Computed values

body-centered tetragonal indium | PBEsol | density of states within about 0.2 eV of the Fermi level 0.449 states/eV per atom | mean Fermi velocity 15.10 10⁵ m/s | elastic constant C11 52.82 GPa | elastic constant C12 38.69 GPa | elastic constant C13 42.18 GPa | elastic constant C33 48.87 GPa; vs experimental value: C11 45.1 GPa (tetragonal, In type), C12 39.5 GPa (single crystal, 293 K), C13 41 GPa (tetragonal, In type), C33 45.2 GPa (body-centered tetragonal, single crystal, 298 K, adiabatic)
rock-salt barium selenide (space group Fm-3m), +1% biaxial strain in the (001) plane, other dimensions held | GW (G₀W₀@PBE) | theoretical band gap 3.04 eV; vs experimental value: unstrained BaSe (Fm-3m): band gap 3.7 eV
zinc-blende SiGe, at 2 GPa | optB86b-vdW | volume 21.1 Å³ per atom
trigonal Al1 Ga1 P2 (space group P3m1), +2% biaxial strain in the (0001) plane, other dimensions held | PET-OMat-S+D3(BJ) (machine-learned potential) | energy relative to the unstrained cell 10.27 meV/atom | mean in-plane stress, positive in tension 3.921 GPa